formula  case  method  electron affinity (EA) [eV]
ordered GeS₀.₅Se₀.₅  nanosheet  HSE06@PBE  3.06